Relaxed structures from a DFT study of W on Al's site in Ga7AlAs8 (F-43m)

They can include metastable forms and reference structures, such as a clean host or a free molecule. Learned potentials proposed many of the starting structures, and made any amorphous part.

A periodic cell (Al3As32Ga28W, charge +1, net moment 2 μB), relaxed in DD-RSH-CAM:
64
Lattice="0 11.3396 0 -11.3396 0 0 0 0 11.3396" pbc="T T T"
Al -0.003 5.674 0.002
Ga -2.825 8.511 0
Al -5.662 11.332 0.002
As -7.082 1.409 1.404
As -1.412 1.417 1.411
As -9.927 4.253 1.404
As -4.244 4.253 1.403
As -7.083 7.092 1.403
As -1.413 7.088 1.412
As -9.919 9.924 1.412
As -4.249 9.923 1.413
Ga -8.505 0.005 2.827
Ga -11.332 2.831 2.827
Ga -5.637 2.817 2.808
Ga -8.519 5.697 2.808
Ga -2.818 5.651 2.817
Ga -5.686 8.518 2.817
Ga -0.001 8.511 2.825
Ga -2.825 11.336 2.824
As -4.246 1.407 4.245
As -7.091 4.244 4.237
As -1.403 4.254 4.243
As -9.929 7.089 4.244
As -7.083 9.933 4.243
As -1.413 9.923 4.249
As -9.929 1.407 4.251
As -4.273 7.062 4.274
Ga -2.809 2.817 5.635
Ga -8.519 8.526 5.635
Ga -5.666 0 5.665
Ga -8.526 2.809 5.685
W -5.691 5.644 5.689
Ga -11.336 5.67 5.665
Ga -2.818 8.518 5.686
Al -0.003 11.332 5.661
As -7.083 1.408 7.083
As -1.405 1.41 7.081
As -4.238 4.246 7.088
As -9.928 4.252 7.083
As -7.09 7.098 7.088
As -1.403 7.092 7.083
As -9.925 9.93 7.081
As -4.245 9.933 7.083
Ga -8.505 0.001 8.504
Ga -2.827 0.006 8.504
Ga -11.335 2.831 8.503
Ga -5.685 2.811 8.525
Ga -8.525 5.651 8.524
Ga -2.808 5.697 8.518
Ga -11.331 8.509 8.504
Ga -5.636 8.526 8.519
As -9.921 1.415 9.921
As -4.251 1.407 9.928
As -7.084 4.252 9.927
As -1.405 4.252 9.925
As -9.928 7.085 9.928
As -4.245 7.089 9.928
As -7.082 9.93 9.924
As -1.412 9.924 9.918
Ga -8.504 2.831 11.334
Ga -2.828 2.831 11.331
Ga -5.666 5.67 11.336
Ga -8.505 8.509 11.331
Ga -11.337 11.338 11.337

A periodic cell (Al3As32Ga28W, net moment 3 μB), relaxed in DD-RSH-CAM with forces of up to 0.12 eV/Å left:
64
Lattice="0 11.3396 0 -11.3396 0 0 0 0 11.3396" pbc="T T T"
Al -0.009 5.674 0.005
Al -5.663 11.333 0.001
As -7.078 1.413 1.408
As -1.417 1.416 1.409
As -9.93 4.256 1.403
As -4.247 4.255 1.408
As -7.085 7.085 1.412
As -1.41 7.095 1.415
As -9.914 9.924 1.41
As -4.244 9.924 1.411
Ga -8.499 0.001 2.833
Ga -2.833 0.004 2.833
Ga -5.649 2.826 2.824
Ga 0 2.835 2.827
Ga -8.509 5.67 2.827
Ga -2.82 5.665 2.826
Ga -11.325 8.504 2.832
Ga -5.677 8.516 2.821
As -9.944 1.396 4.245
As -1.41 4.249 4.249
As -1.413 9.92 4.239
As -4.251 1.416 4.254
As -7.082 4.243 4.261
As -9.917 7.083 4.254
As -4.255 7.082 4.25
As -7.087 9.923 4.25
Ga -5.671 0 5.666
Ga -8.525 2.81 5.657
Ga -2.826 2.829 5.671
Ga -11.335 5.666 5.667
W -5.673 5.668 5.662
Ga -8.507 8.508 5.674
Ga -2.824 8.508 5.667
Al -0.01 11.326 5.66
As -7.088 1.419 7.083
As -1.397 1.412 7.081
As -9.912 4.252 7.081
As -4.259 4.263 7.076
As -7.074 7.074 7.088
As -1.409 7.088 7.084
As -9.931 9.935 7.081
As -4.246 9.929 7.08
Ga -8.501 0.002 8.499
Ga -2.828 0.005 8.497
Ga -11.324 2.836 8.499
Ga -5.674 2.823 8.513
Ga -8.52 5.673 8.521
Ga -2.826 5.674 8.506
Ga -11.338 8.508 8.502
Ga -5.648 8.512 8.506
As -9.914 1.418 9.919
As -4.251 1.408 9.927
As -7.088 4.251 9.919
As -1.4 4.255 9.919
As -9.939 7.088 9.935
As -4.252 7.084 9.921
As -7.078 9.927 9.919
As -1.417 9.925 9.921
Ga -11.334 0.001 11.334
Ga -8.5 2.837 11.337
Ga -2.829 2.84 11.329
Ga -5.67 5.668 11.335
Ga -8.498 8.502 11.332
Ga -2.833 8.501 11.334

A periodic cell (Al3As32Ga28W, charge -3), relaxed in DD-RSH-CAM:
64
Lattice="0 11.3396 0 -11.3396 0 0 0 0 11.3396" pbc="T T T"
Ga -8.496 2.84 0
Ga -2.838 2.83 0.009
Ga -8.506 8.498 0.009
Ga -2.849 8.487 0.012
As -7.075 1.402 1.403
As -1.426 1.405 1.426
As -4.275 4.225 1.422
As -9.934 4.26 1.403
As -7.111 7.061 1.422
As -1.402 7.067 1.402
As -9.93 9.91 1.426
As -4.268 9.933 1.402
Ga -0.011 2.83 2.837
Ga -2.814 5.617 2.812
Ga -5.718 8.522 2.813
Ga -0.012 8.488 2.848
Ga -8.505 11.325 2.837
Ga -2.848 11.323 2.848
Ga -5.738 2.857 2.894
Ga -8.479 5.598 2.894
As -4.086 7.25 4.082
As -9.929 1.406 4.23
As -4.248 1.421 4.248
As -9.914 7.088 4.248
As -1.424 4.225 4.275
As -7.111 9.912 4.275
As -1.402 9.934 4.269
As -6.996 4.34 4.404
W -5.483 5.851 5.482
Ga -8.487 2.849 5.626
Al -11.329 0.007 5.657
Ga -5.67 0.004 5.669
Ga -2.896 2.857 5.739
Ga -11.332 5.666 5.669
Ga -8.478 8.44 5.739
Ga -2.814 8.522 5.715
As -4.407 4.34 6.997
As -6.995 6.928 6.996
As -7.086 1.431 7.086
As -1.403 1.402 7.074
As -9.904 4.25 7.086
As -1.424 7.061 7.11
As -9.934 9.933 7.074
As -4.275 9.912 7.109
Ga -5.627 2.847 8.488
Ga 0 2.84 8.495
Ga -2.894 5.598 8.479
Ga -8.489 5.709 8.487
Ga -5.739 8.441 8.478
Ga -0.01 8.498 8.504
Ga -8.496 11.335 8.496
Ga -2.838 11.325 8.504
As -9.919 1.417 9.918
As -4.231 1.404 9.929
As -7.087 4.249 9.903
As -1.403 4.261 9.934
As -9.931 7.104 9.929
As -4.248 7.088 9.914
As -7.075 9.933 9.934
As -1.427 9.908 9.929
Al -5.657 0.007 11.329
Al -11.329 5.679 11.329
Ga -5.67 5.665 11.33
Ga 0 11.336 11.337

A periodic cell (Al3As32Ga28W, charge -2, net moment 1 μB), relaxed in DD-RSH-CAM with forces of up to 0.32 eV/Å left:
64
Lattice="0 11.3396 0 -11.3396 0 0 0 0 11.3396" pbc="T T T"
Ga -2.833 2.838 0.002
Ga -8.499 8.502 0.002
As -7.076 1.411 1.401
As -1.419 1.413 1.419
As -4.261 4.239 1.422
As -9.925 4.26 1.401
As -7.097 7.075 1.421
As -1.402 7.089 1.401
As -9.922 9.917 1.42
As -4.247 9.934 1.401
Ga -2.843 0.002 2.843
Ga -0.003 2.838 2.833
Ga -2.814 5.659 2.813
Ga -11.333 8.492 2.843
Ga -5.677 8.521 2.813
Ga -8.498 11.333 2.833
Ga -5.714 2.851 2.871
Ga -8.485 5.623 2.87
As -9.94 1.396 4.234
As -4.172 7.164 4.169
As -1.401 9.934 4.247
As -4.253 1.424 4.253
As -1.423 4.239 4.261
As -9.911 7.083 4.254
As -7.096 9.913 4.26
As -7.044 4.293 4.357
Ga -8.508 2.828 5.642
W -5.573 5.761 5.571
Ga -2.872 2.851 5.714
Ga -11.338 5.667 5.668
Ga -8.483 8.464 5.715
Ga -2.814 8.521 5.674
Al -11.338 11.338 5.659
Ga -5.669 11.338 5.669
As -4.359 4.293 7.044
As -7.043 6.975 7.043
As -7.083 1.428 7.082
As -1.401 1.41 7.074
As -9.909 4.254 7.082
As -1.422 7.076 7.096
As -9.927 9.934 7.074
As -4.26 9.912 7.096
Ga -8.494 0.002 8.493
Ga -11.332 2.842 8.493
Ga -5.643 2.827 8.507
Ga -2.87 5.622 8.484
Ga -8.509 5.692 8.508
Ga -5.715 8.466 8.483
Ga -0.002 8.502 8.498
Ga -2.834 11.334 8.497
As -9.917 1.417 9.916
As -4.235 1.395 9.941
As -7.082 4.253 9.907
As -1.401 4.261 9.925
As -9.941 7.1 9.94
As -4.254 7.083 9.909
As -7.075 9.934 9.926
As -1.421 9.916 9.92
Ga -8.494 2.842 11.331
Al -11.338 5.675 11.338
Ga -5.669 5.667 11.336
Ga -2.844 8.492 11.333
Ga -11.337 11.338 11.335
Al -5.66 11.338 11.338

A periodic cell (Al3As32Ga28W, charge -1, net moment 2 μB), relaxed in DD-RSH-CAM:
64
Lattice="0 11.3396 0 -11.3396 0 0 0 0 11.3396" pbc="T T T"
Ga -8.496 2.837 0.005
Al -5.664 11.336 -0.001
As -7.077 1.407 1.414
As -1.417 1.418 1.413
As -4.256 4.247 1.421
As -9.924 4.259 1.415
As -7.083 7.087 1.416
As -1.399 7.09 1.4
As -9.922 9.916 1.413
As -4.244 9.938 1.399
Ga -2.837 0.006 2.836
Ga -0.003 2.833 2.839
Ga -8.494 5.667 2.846
Ga -2.802 5.657 2.811
Ga -11.33 8.496 2.839
Ga -5.674 8.538 2.815
Ga -8.505 11.331 2.836
Ga -5.685 2.842 2.856
As -9.946 1.388 4.243
As -4.169 7.165 4.166
As -1.398 9.938 4.24
As -4.251 1.419 4.256
As -1.424 4.238 4.263
As -7.097 4.258 4.312
As -9.913 7.085 4.259
As -7.099 9.915 4.263
W -5.593 5.72 5.559
Ga -8.527 2.812 5.655
Ga -2.865 2.848 5.713
Ga -11.337 5.663 5.667
Ga -8.483 8.47 5.716
Ga -2.81 8.533 5.667
Ga -5.672 11.338 5.669
Al -0.003 11.333 5.664
As -7.084 1.425 7.084
As -1.406 1.407 7.078
As -9.915 4.251 7.086
As -4.332 4.289 7.082
As -7.042 6.987 7.059
As -1.413 7.088 7.084
As -9.925 9.934 7.078
As -4.254 9.92 7.091
Ga -8.499 0.005 8.497
Ga -11.336 2.836 8.496
Ga -5.657 2.825 8.516
Ga -8.507 5.676 8.509
Ga -2.847 5.661 8.486
Ga -11.335 8.506 8.503
Ga -5.695 8.479 8.481
Ga -2.831 11.335 8.505
As -9.916 1.421 9.92
As -4.247 1.395 9.937
As -7.088 4.248 9.919
As -1.411 4.258 9.918
As -9.935 7.087 9.933
As -4.257 7.082 9.909
As -7.078 9.93 9.919
As -1.419 9.914 9.926
Ga -11.336 0 11.334
Ga -2.838 2.835 11.336
Al -11.338 5.672 11.337
Ga -5.669 5.665 11.335
Ga -8.501 8.502 11.332
Ga -2.843 8.492 11.334

A periodic cell (Al3As32Ga28W, charge -1), relaxed in DD-RSH-CAM with forces of up to 0.12 eV/Å left:
64
Lattice="0 11.3396 0 -11.3396 0 0 0 0 11.3396" pbc="T T T"
Ga -5.669 5.666 0.002
As -7.074 1.407 1.4
As -1.414 1.417 1.413
As -4.25 4.245 1.416
As -9.927 4.262 1.4
As -7.091 7.088 1.416
As -1.406 7.089 1.406
As -9.92 9.921 1.414
As -4.245 9.931 1.406
Ga -8.495 -0.001 2.832
Ga -2.838 0.007 2.836
Ga -11.336 2.841 2.831
Ga -5.686 2.836 2.845
Ga -8.499 5.652 2.844
Ga -2.827 5.674 2.827
Ga -11.331 8.498 2.836
Ga -5.66 8.509 2.827
As -9.932 1.403 4.246
As -4.248 7.088 4.247
As -1.407 9.93 4.242
As -4.255 1.417 4.255
As -1.417 4.246 4.251
As -7.06 4.275 4.288
As -9.92 7.082 4.254
As -7.089 9.918 4.251
Ga -8.507 2.83 5.649
W -5.652 5.68 5.649
Ga -2.845 2.835 5.688
Ga -0.001 5.666 5.669
Ga -8.501 8.491 5.687
Ga -2.828 8.508 5.659
Ga -5.67 11.335 5.669
Al 0 11.335 5.659
As -7.086 1.421 7.085
As -1.4 1.407 7.075
As -9.916 4.249 7.084
As -4.289 4.276 7.057
As -7.058 7.047 7.056
As -1.416 7.087 7.089
As -9.927 9.937 7.075
As -4.25 9.918 7.088
Ga -8.499 0.003 8.499
Ga -2.832 0 8.495
Ga -11.336 2.836 8.499
Ga -5.651 2.832 8.505
Ga -8.504 5.684 8.504
Ga -2.845 5.652 8.497
Ga -11.334 8.505 8.496
Ga -5.685 8.49 8.498
As -9.917 1.421 9.918
As -4.247 1.405 9.93
As -7.085 4.25 9.918
As -1.401 4.261 9.925
As -9.93 7.088 9.93
As -4.253 7.082 9.92
As -7.075 9.935 9.925
As -1.416 9.92 9.92
Ga -11.335 0.001 11.334
Ga -8.499 2.837 11.338
Ga -2.831 2.84 11.333
Al 0.001 5.674 11.337
Ga -8.496 8.505 11.332
Ga -2.838 8.498 11.333
Al -5.661 11.335 11.337

A periodic cell (Al3As32Ga28W, net moment 3 μB), relaxed in DD-RSH-CAM:
64
Lattice="0 11.3396 0 -11.3396 0 0 0 0 11.3396" pbc="T T T"
Al -0.003 5.669 0.002
Al -5.666 11.333 0.002
As -7.081 1.414 1.414
As -1.415 1.417 1.414
As -9.922 4.254 1.414
As -4.249 4.254 1.414
As -7.082 7.086 1.414
As -1.396 7.098 1.396
As -9.92 9.921 1.413
As -4.238 9.939 1.396
Ga -2.834 0.007 2.834
Ga -11.337 2.83 2.835
Ga -5.666 2.841 2.837
Ga -8.495 5.67 2.837
Ga -2.799 5.668 2.799
Ga -11.329 8.502 2.833
Ga -5.668 8.536 2.799
Ga -8.506 11.338 2.835
As -1.415 4.254 4.249
As -4.177 7.159 4.174
As -7.082 9.921 4.248
As -1.397 9.938 4.238
As -9.941 1.394 4.251
As -4.255 1.419 4.255
As -7.098 4.238 4.3
As -9.916 7.082 4.255
W -5.613 5.721 5.613
Ga -5.67 -0.001 5.67
Ga -8.53 2.807 5.675
Ga -2.838 2.842 5.666
Ga -11.336 5.665 5.67
Ga -8.494 8.498 5.666
Ga -2.801 8.535 5.667
Al -0.003 11.333 5.665
As -7.087 1.414 7.087
As -1.414 1.413 7.08
As -9.922 4.249 7.087
As -4.302 4.237 7.098
As -7.098 7.033 7.098
As -1.416 7.086 7.081
As -9.923 9.922 7.08
As -4.249 9.92 7.082
Ga -5.676 2.805 8.53
Ga 0 2.834 8.501
Ga -8.531 5.661 8.53
Ga -2.838 5.669 8.494
Ga -11.337 8.5 8.504
Ga -5.667 8.498 8.494
Ga -8.501 11.336 8.501
Ga -2.835 11.338 8.505
As -9.918 1.417 9.917
As -4.251 1.393 9.941
As -7.088 4.248 9.921
As -1.414 4.254 9.921
As -9.943 7.084 9.942
As -4.255 7.082 9.916
As -7.081 9.921 9.922
As -1.413 9.921 9.919
Ga -11.335 0.001 11.335
Ga -8.502 2.834 11.338
Ga -2.836 2.83 11.336
Ga -5.67 5.665 11.335
Ga -8.506 8.499 11.336
Ga -2.834 8.502 11.328

A periodic cell (Al3As32Ga28W, net moment 3 μB), relaxed in HSE06:
64
Lattice="0 11.3396 0 -11.3396 0 0 0 0 11.3396" pbc="T T T"
Ga -8.506 2.831 0.005
Ga 0 11.335 0
As -7.082 1.412 1.416
As -1.413 1.423 1.413
As -9.924 4.254 1.417
As -4.25 4.253 1.414
As -7.083 7.086 1.415
As -1.397 7.09 1.397
As -9.912 9.924 1.414
As -4.245 9.938 1.397
Ga -8.505 0.002 2.839
Ga -2.825 -0.001 2.825
Ga -11.334 2.83 2.839
Ga -5.665 2.838 2.839
Ga -8.497 5.671 2.839
Ga -2.804 5.668 2.802
Ga -11.336 8.51 2.825
Ga -5.667 8.533 2.802
As -4.246 1.41 4.246
As -1.416 4.254 4.249
As -9.927 7.088 4.246
As -4.184 7.152 4.182
As -7.082 9.92 4.249
As -1.398 9.938 4.245
As -9.932 1.404 4.255
As -7.092 4.244 4.296
W -5.616 5.721 5.617
Ga -5.669 0.001 5.668
Ga -8.521 2.814 5.676
Ga -2.84 2.839 5.664
Ga -11.335 5.666 5.668
Ga -8.498 8.495 5.663
Ga -2.804 8.532 5.666
Al -11.337 11.338 5.665
As -7.091 1.409 7.09
As -1.418 1.412 7.082
As -9.926 4.245 7.09
As -4.297 4.243 7.093
As -7.093 7.039 7.093
As -1.416 7.086 7.081
As -9.923 9.917 7.082
As -4.251 9.92 7.081
Ga -2.84 0.002 8.505
Ga -5.677 2.813 8.521
Ga -0.005 2.83 8.505
Ga -8.522 5.657 8.521
Ga -2.839 5.671 8.497
Ga -11.335 8.497 8.505
Ga -5.664 8.496 8.498
Ga -8.507 11.331 8.505
As -9.924 1.413 9.924
As -4.256 1.404 9.931
As -7.09 4.244 9.926
As -1.418 4.252 9.923
As -9.931 7.081 9.93
As -4.246 7.088 9.926
As -7.084 9.918 9.922
As -1.414 9.923 9.912
Ga -2.839 2.829 11.334
Al -11.337 5.671 11.336
Ga -5.669 5.667 11.335
Ga -8.507 8.497 11.334
Ga -2.826 8.51 11.336
Al -5.666 11.337 11.336
